[PBE+D3(BJ)] 1T-HfS2, two-dimensional structure, 5-layer slab: cleavage energy = 0.42 J/m2
[r2SCAN meta-GGA] (11-20)-oriented Ni2PtSi6 surface in P-3m1, No. 164, 7.9 Å thick film: density of states within about 0.2 eV of the Fermi level = 0.243 states/eV per atom
[DFT (PBEsol)] (100)-oriented Co2HfSi2 surface in I4/mmm, No. 139, 7.4 Å thick film: work function = 4.67 eV
[DFT (PBEsol)] CGe3PbSi2Sn in Pm, No. 6: calculated band gap = 0.00 eV